Calculated properties

Crystal & System & Functional & Remark & Result \\
\hline
non-crystalline In–Ga–Zn oxide with [In]:[Ga]:[Zn] = 2:2:1 & Ga atom (bonded to 4 O at 1.80 to 1.93 Å), defect-free, quenched sample 1 & r²SCAN with semicore states & such values missed their lab check; a learned potential made the glass & quadrupole interaction constant C_Q of the ⁷¹Ga nucleus 26.1 MHz \\
low-density amorphous InGaZnO$_4$ (5.53 g/cm³) & Ga atom (bonded to 4 O; 2.50 Å from the defect) at an O vacancy (charge 0; the missing O was bonded to 1 In and 2 Ga; nearest metals Ga at 1.5 Å, In at 1.7 Å, Ga at 2.5 Å, Zn at 3.3 Å and In at 3.4 Å) & HSE06 on r²SCAN geometries & such values missed their lab check; a learned potential made the glass & quadrupole interaction constant C_Q of the ⁷¹Ga nucleus -23.6 MHz \\
amorphous In-Ga-Zn oxide (In:Ga:Zn = 1:1:2) & Ga atom (bonded to 4 O at 1.85 to 1.89 Å), defect-free, quenched sample 4 & LAK on r²SCAN geometries & such values missed their lab check; a learned potential made the glass & quadrupole interaction constant C_Q of the ⁷¹Ga nucleus 7.5 MHz \\
non-crystalline In–Ga–Zn oxide with [In]:[Ga]:[Zn] = 1:2:1 & Ga atom (bonded to 4 O at 1.82 to 1.88 Å), defect-free, quenched sample 2 & HSE06 on r²SCAN geometries & such values missed their lab check; a learned potential made the glass & quadrupole interaction constant C_Q of the ⁷¹Ga nucleus 11.0 MHz \\
non-crystalline In–Ga–Zn oxide with [In]:[Ga]:[Zn] = 3:1:2 & Ga atom (bonded to 4 O; 3.50 Å from the defect) at an O vacancy holding two H (charge +2; as one H on metal and a hydroxyl; the missing O was bonded to 2 In and 1 Ga; nearest metals Ga at 1.8 Å, In at 2.2 Å, In at 2.4 Å, Ga at 3.4 Å and Zn at 3.5 Å) & DFT-r2SCAN & such values missed their lab check; a learned potential made the glass; the sign means little, as η is near 1 & quadrupole interaction constant C_Q of the ⁷¹Ga nucleus 11.1 MHz; quadrupolar asymmetry parameter η$_Q$ 0.97 \\
amorphous In-Ga-Zn oxide (In:Ga:Zn = 1:3:2) & Ga atom (bonded to 4 O; 2.64 Å from the defect) at an O vacancy holding two H (charge 0; as two H on metals; the missing O was bonded to 2 Ga and 1 Zn; nearest metals Ga at 1.7 Å, Zn at 2.0 Å, Ga at 2.0 Å, Ga at 3.1 Å and In at 3.4 Å) & HSE06 on r²SCAN geometries & such values missed their lab check; a learned potential made the glass & quadrupole interaction constant C_Q of the ⁷¹Ga nucleus 26.0 MHz \\
In-Ga-O in the amorphous phase (In:Ga at. ratio 2:1) & Ga atom (bonded to 5 O; to 4 O without the defect; 2.61 Å from the defect) at interstitial H (charge +1; as a hydroxyl; nearest metals Ga at 2.5 Å, Ga at 2.6 Å, In at 2.7 Å, In at 2.8 Å and In at 2.9 Å) & HSE06 on r²SCAN geometries & such values missed their lab check; a learned potential made the glass & quadrupole interaction constant C_Q of the ⁷¹Ga nucleus 18.4 MHz \\
amorphous In-Ga-Zn oxide (In:Ga:Zn = 1:3:6) & Ga atom (bonded to 4 O; 3.05 Å from the defect) at interstitial H (charge -1; as H on metal; nearest metals Zn at 1.7 Å, Zn at 1.7 Å, Ga at 2.6 Å, Zn at 2.7 Å and Ga at 3.0 Å) & HSE06 on r²SCAN geometries & such values missed their lab check; a learned potential made the glass; usually not the lowest form at this charge & quadrupole interaction constant C_Q of the ⁷¹Ga nucleus -23.6 MHz \\
In-Ga-O in the amorphous phase (In:Ga at. ratio 1:5) & Ga atom (bonded to 5 O; to 4 O without the defect; 2.67 Å from the defect) at an O vacancy (charge 0; the missing O was bonded to 3 Ga; nearest metals Ga at 1.4 Å, Ga at 1.5 Å, Ga at 2.3 Å, Ga at 2.7 Å and Ga at 3.4 Å) & HSE06 on r²SCAN geometries & such values missed their lab check; a learned potential made the glass; includes a lasting rearrangement of the glass & quadrupole interaction constant C_Q of the ⁷¹Ga nucleus 21.0 MHz \\
non-crystalline In–Ga–Zn oxide with [In]:[Ga]:[Zn] = 10:1:1 & Ga atom (bonded to 5 O; 3.34 Å from the defect) at interstitial H (charge -1; as H on metal; nearest metals In at 1.8 Å, In at 1.9 Å, Ga at 3.1 Å, Ga at 3.3 Å and In at 3.3 Å) & LAK on r²SCAN geometries & such values missed their lab check; a learned potential made the glass; usually not the lowest form at this charge; includes a lasting rearrangement of the glass & quadrupole interaction constant C_Q of the ⁷¹Ga nucleus 21.3 MHz \\
amorphous In-Ga-Zn oxide (In:Ga:Zn = 3:1:1) & Ga atom (bonded to 4 O at 1.83 to 1.86 Å), defect-free, quenched sample 2 & HSE06 on r²SCAN geometries & such values missed their lab check; a learned potential made the glass & quadrupole interaction constant C_Q of the ⁷¹Ga nucleus 15.8 MHz \\
Ga-Zn-O in the amorphous phase (Ga:Zn at. ratio 2:1) & Ga atom (bonded to 4 O; 3.30 Å from the defect) at an O vacancy holding two H (charge 0; as two H on metals; the missing O was bonded to 3 Ga; nearest metals Ga at 1.6 Å, Ga at 2.2 Å, Ga at 3.1 Å, Zn at 3.2 Å and Ga at 3.3 Å) & LAK on r²SCAN geometries & such values missed their lab check; a learned potential made the glass & quadrupole interaction constant C_Q of the ⁷¹Ga nucleus -13.4 MHz \\
non-crystalline In–Ga–Zn oxide with [In]:[Ga]:[Zn] = 2:1:1 & Ga atom (bonded to 4 O at 1.80 to 1.91 Å) (the lower in coupling of 2 such), defect-free, quenched sample 1 & HSE06 on r²SCAN geometries & such values missed their lab check; a learned potential made the glass & quadrupole interaction constant C_Q of the ⁷¹Ga nucleus 16.9 MHz \\
amorphous In-Ga-Zn oxide (In:Ga:Zn = 1:4:1) & Ga atom (bonded to 5 O at 1.89 to 2.00 Å), defect-free, quenched sample 2 & DFT-r2SCAN & such values missed their lab check; a learned potential made the glass & quadrupole interaction constant C_Q of the ⁷¹Ga nucleus 11.5 MHz; quadrupolar asymmetry parameter η$_Q$ 0.75 \\
In-Ga-O in the amorphous phase (In:Ga at. ratio 3:1) & Ga atom (bonded to 4 O; 3.76 Å from the defect) at an O vacancy (charge 0; the missing O was bonded to 3 In; nearest metals In at 1.8 Å, In at 2.2 Å, In at 2.3 Å, In at 2.8 Å and Ga at 3.8 Å) & LAK on r²SCAN geometries & such values missed their lab check; a learned potential made the glass & quadrupole interaction constant C_Q of the ⁷¹Ga nucleus 20.2 MHz \\
non-crystalline In–Ga–Zn oxide with [In]:[Ga]:[Zn] = 4:2:3 & Ga atom (bonded to 5 O at 1.89 to 2.10 Å), defect-free, quenched sample 5 & LAK on r²SCAN geometries & such values missed their lab check; a learned potential made the glass; the sign means little, as η is near 1 & quadrupole interaction constant C_Q of the ⁷¹Ga nucleus 8.6 MHz \\